Calculated properties

With HSE06, we obtain for one added water molecule (whole or as two hydroxyls) in amorphous In-Zn oxide (In:Zn = 1:3) (Fermi level at the conduction band minimum, against water vapour) (remark: a learned potential made the glass; not checked against measurements, and a related check on crystals missed; without dispersion) a standard deviation over sites beside voids of the formation energy (charge 0, as two hydroxyls) of 0.27 eV.
Calculations on an H2O impurity (one molecule, intact or as two OH) in underdense amorphous InGaZnO₄ (5.24 g/cm³) (Fermi level at the conduction band minimum, against water vapour) with r2SCAN (remark: a learned potential made the glass; not checked against measurements, and a related check on crystals missed; without dispersion) yield a standard deviation over sites beside voids of the formation energy (charge 0, as two hydroxyls) of 0.19 eV and a standard deviation over sites beside voids of the formation energy (charge 0, as a whole molecule) of 0.23 eV.
Calculations on molecular N₂ trapped interstitially in an amorphous In/Ga/Zn oxide, In:Ga:Zn = 1:4:1 (EC − EF = 0 eV, reference: N₂(g)) with HSE06 (remark: a learned potential made the glass; not checked against measurements; without dispersion) yield a standard deviation among sites neighboring voids of the formation energy of the defect with charge 0 of 0.48 eV.
Calculations on one extra H2O molecule (intact or dissociated into two OH groups) in amorphous In-Ga-Zn-O (In:Ga:Zn = 2:1:3) (Fermi level at the conduction band minimum, against water vapour) with HSE06 (relaxed in HSE06) (remark: a learned potential made the glass; not checked against measurements, and a related check on crystals missed; without dispersion) yield a standard deviation over sites beside voids of the formation energy (charge 0, as two hydroxyls) of 0.32 eV and a standard deviation over sites beside voids of the formation energy (charge 0, as a whole molecule) of 0.35 eV.
With HSE06 (relaxed in HSE06), we obtain for molecular H₂ trapped interstitially in an amorphous In/Ga/Zn oxide, In:Ga:Zn = 1:3:6 (EC − EF = 0 eV, reference: H₂(g)) (remark: a learned potential made the glass; not checked against measurements) a standard deviation σ of the defect formation energy over sites neighbouring voids for intact H₂ in the 0 charge state of 0.11 eV.
With r2SCAN, we obtain for one extra H2O molecule (intact or dissociated into two OH groups) in amorphous In-Ga-Zn-O (In:Ga:Zn = 3:2:1) (Fermi level at the conduction band minimum, against water vapour) (remark: a learned potential made the glass; not checked against measurements, and a related check on crystals missed; without dispersion) a standard deviation over sites beside voids of the formation energy (charge 0, as two hydroxyls) of 0.39 eV and a standard deviation over sites beside voids of the formation energy (charge 0, as a whole molecule) of 0.21 eV.
With r2SCAN, we obtain for an interstitial H2 molecule in amorphous In-Zn oxide (In:Zn = 5:1) (Fermi level at the conduction band minimum, against H2 gas) (remark: a learned potential made the glass; not checked against measurements) a standard deviation σ of the defect formation energy over sites neighbouring voids for intact H₂ in the 0 charge state of 0.14 eV.
With HSE06 (relaxed in HSE06), we obtain for molecular O₂ at an interstitial site in a-Ga-Zn-O (Ga:Zn atomic ratio 1:5) (EC − EF = 0 eV, reference: O₂(g)) (remark: a learned potential made the glass; not checked against measurements, and a related check on crystals missed; without dispersion) a standard deviation among sites neighboring voids of the formation energy of the defect with charge 0 of 0.31 eV, a standard deviation among sites neighboring voids of the formation energy of the defect with charge -1 of 0.39 eV and a standard deviation among sites neighboring voids of the formation energy of the defect with charge -2 of 0.36 eV.
With HSE06 (relaxed in HSE06), we obtain for one extra H2O molecule (intact or dissociated into two OH groups) in amorphous In-Ga-Zn-O (In:Ga:Zn = 4:2:3) (Fermi level at the conduction band minimum, against water vapour) (remark: a learned potential made the glass; not checked against measurements, and a related check on crystals missed; without dispersion) a standard deviation over sites beside voids of the formation energy (charge 0, as two hydroxyls) of 0.33 eV and a standard deviation over sites beside voids of the formation energy (charge 0, as a whole molecule) of 0.20 eV.
Calculations on molecular O₂ trapped interstitially in an amorphous In/Ga/Zn oxide, In:Ga:Zn = 1:2:1 (EC − EF = 0 eV, reference: O₂(g)) with HSE06 (relaxed in HSE06) (remark: a learned potential made the glass; not checked against measurements, and a related check on crystals missed; without dispersion) yield a standard deviation among sites neighboring voids of the formation energy of the defect with charge 0 of 0.37 eV, a standard deviation among sites neighboring voids of the formation energy of the defect with charge -1 of 0.38 eV and a standard deviation among sites neighboring voids of the formation energy of the defect with charge -2 of 0.41 eV.
With HSE06 (relaxed in HSE06), we obtain for molecular O₂ at an interstitial site in a-In-Zn-O (In:Zn atomic ratio 1:5) (EC − EF = 0 eV, reference: O₂(g)) (remark: a learned potential made the glass; not checked against measurements, and a related check on crystals missed; without dispersion; the sites that gave a value needn't be typical) a standard deviation among sites neighboring voids of the formation energy of the defect with charge 0 of 0.38 eV.
With HISS, we obtain for molecular N₂ at an interstitial site in a-In-Ga-O (In:Ga atomic ratio 1:2) (EC − EF = 0 eV, reference: N₂(g)) (remark: a learned potential made the glass; not checked against measurements; without dispersion) a standard deviation among sites neighboring voids of the formation energy of the defect with charge 0 of 0.44 eV.
With HSE06 (relaxed in HSE06), we obtain for a single absorbed water molecule in amorphous In₂O₃ (as H2O or 2 OH) (Fermi level at the conduction band minimum, against water vapour) (remark: a learned potential made the glass; not checked against measurements, and a related check on crystals missed; without dispersion) a standard deviation over sites beside voids of the formation energy (charge 0, as two hydroxyls) of 0.30 eV and a standard deviation over sites beside voids of the formation energy (charge 0, as a whole molecule) of 0.27 eV.
Calculations on an interstitial O2 molecule in amorphous Ga2O3 (Fermi level at the conduction band minimum, against O2 gas) with HSE06 (relaxed in HSE06) (remark: a learned potential made the glass; not checked against measurements, and a related check on crystals missed; without dispersion) yield a standard deviation among sites neighboring voids of the formation energy of the defect with charge 0 of 0.52 eV, a standard deviation among sites neighboring voids of the formation energy of the defect with charge -1 of 0.55 eV and a standard deviation among sites neighboring voids of the formation energy of the defect with charge -2 of 0.37 eV.
With DD-PBE0, we obtain for molecular N₂ trapped interstitially in an amorphous In/Ga/Zn oxide, In:Ga:Zn = 2:2:1 (EC − EF = 0 eV, reference: N₂(g)) (remark: a learned potential made the glass; not checked against measurements; without dispersion) a standard deviation among sites neighboring voids of the formation energy of the defect with charge 0 of 0.54 eV.
Calculations on an interstitial H2 molecule in amorphous Ga-Zn oxide (Ga:Zn = 1:1) (Fermi level at the conduction band minimum, against H2 gas) with HSE06 (relaxed in HSE06) (remark: a learned potential made the glass; not checked against measurements) yield a standard deviation σ of the defect formation energy over sites neighbouring voids for intact H₂ in the 0 charge state of 0.11 eV.
With HSE06, we obtain for molecular H₂ at an interstitial site in a-In-Zn-O (In:Zn atomic ratio 2:1) (EC − EF = 0 eV, reference: H₂(g)) (remark: a learned potential made the glass; not checked against measurements) a standard deviation over sites beside voids of the formation energy (charge 0, where H2 splits as it settles) of 0.24 eV and a standard deviation σ of the defect formation energy over sites neighbouring voids for intact H₂ in the 0 charge state of 0.06 eV.
With HSE06 (relaxed in HSE06), we obtain for molecular N₂ at an interstitial site in a-In-Zn-O (In:Zn atomic ratio 1:1) (EC − EF = 0 eV, reference: N₂(g)) (remark: a learned potential made the glass; not checked against measurements; without dispersion) a standard deviation among sites neighboring voids of the formation energy of the defect with charge 0 of 0.55 eV.
With r2SCAN, we obtain for molecular O₂ trapped interstitially in an amorphous In/Ga/Zn oxide, In:Ga:Zn = 5:1:6 (EC − EF = 0 eV, reference: O₂(g)) (remark: a learned potential made the glass; not checked against measurements, and a related check on crystals missed; without dispersion) a standard deviation among sites neighboring voids of the formation energy of the defect with charge 0 of 0.23 eV, a standard deviation among sites neighboring voids of the formation energy of the defect with charge -1 of 0.21 eV and a standard deviation among sites neighboring voids of the formation energy of the defect with charge -2 of 0.22 eV.
With DD-PBE0, we obtain for one added water molecule (whole or as two hydroxyls) in amorphous In-Ga oxide (In:Ga = 1:1) (Fermi level at the conduction band minimum, against water vapour) (remark: a learned potential made the glass; not checked against measurements, and a related check on crystals missed; without dispersion) a standard deviation over sites beside voids of the formation energy (charge 0, as two hydroxyls) of 0.22 eV and a standard deviation over sites beside voids of the formation energy (charge 0, as a whole molecule) of 0.29 eV.
Calculations on one added water molecule (whole or as two hydroxyls) in amorphous In-Ga-Zn oxide (In:Ga:Zn = 2:1:2) (Fermi level at the conduction band minimum, against water vapour) with HSE06 (relaxed in HSE06) (remark: a learned potential made the glass; not checked against measurements, and a related check on crystals missed; without dispersion) yield a standard deviation over sites beside voids of the formation energy (charge 0, as two hydroxyls) of 0.37 eV and a standard deviation over sites beside voids of the formation energy (charge 0, as a whole molecule) of 0.26 eV.
Calculations on molecular N₂ trapped interstitially in an amorphous In/Ga/Zn oxide, In:Ga:Zn = 10:1:1 (EC − EF = 0 eV, reference: N₂(g)) with HSE06 (remark: a learned potential made the glass; not checked against measurements; without dispersion) yield a standard deviation among sites neighboring voids of the formation energy of the defect with charge 0 of 0.46 eV.
With DD-PBE0, we obtain for one extra H2O molecule (intact or dissociated into two OH groups) in amorphous In-Ga-Zn-O (In:Ga:Zn = 1:3:2) (Fermi level at the conduction band minimum, against water vapour) (remark: a learned potential made the glass; not checked against measurements, and a related check on crystals missed; without dispersion) a standard deviation over sites beside voids of the formation energy (charge 0, as two hydroxyls) of 0.29 eV and a standard deviation over sites beside voids of the formation energy (charge 0, as a whole molecule) of 0.20 eV.
Calculations on molecular H₂ trapped interstitially in an amorphous In/Ga/Zn oxide, In:Ga:Zn = 1:1:4 (EC − EF = 0 eV, reference: H₂(g)) with HSE06 (remark: a learned potential made the glass; not checked against measurements) yield a standard deviation σ of the defect formation energy over sites neighbouring voids for intact H₂ in the 0 charge state of 0.13 eV.
With HISS, we obtain for molecular N₂ at an interstitial site in a-In-Ga-O (In:Ga atomic ratio 2:1) (EC − EF = 0 eV, reference: N₂(g)) (remark: a learned potential made the glass; not checked against measurements; without dispersion) a standard deviation among sites neighboring voids of the formation energy of the defect with charge 0 of 0.68 eV.
With r2SCAN, we obtain for an interstitial H2 molecule in amorphous In-Ga-Zn oxide (In:Ga:Zn = 3:1:2) (Fermi level at the conduction band minimum, against H2 gas) (remark: a learned potential made the glass; not checked against measurements) a standard deviation σ of the defect formation energy over sites neighbouring voids for intact H₂ in the 0 charge state of 0.16 eV.
With r2SCAN, we obtain for one added water molecule (whole or as two hydroxyls) in amorphous In-Zn oxide (In:Zn = 1:2) (Fermi level at the conduction band minimum, against water vapour) (remark: a learned potential made the glass; not checked against measurements, and a related check on crystals missed; without dispersion) a standard deviation over sites beside voids of the formation energy (charge 0, as two hydroxyls) of 0.37 eV and a standard deviation over sites beside voids of the formation energy (charge 0, as a whole molecule) of 0.27 eV.